revPBE+D3(BJ) gives AlGaInAs<sub>3</sub> in Pm (remark: doubtful: it includes the strain energy of another functional's geometry) a mixing enthalpy with respect to Pm In<sub>2</sub>AlAs<sub>3</sub> and Pm Ga<sub>2</sub>AlAs<sub>3</sub> of 8.612 meV per atom.